Simulation summary

ZnHfWO6 (Pbcn), gap: HSE06, wavelength: 480, thickness: 500 by r2SCAN with independent particles and HSE06's gap, at 480 nm -> refractive index at 480 nm (for photon energies below the direct gap) 2.22, birefringence Δn at 480 nm for a photon energy below the direct gap 0.118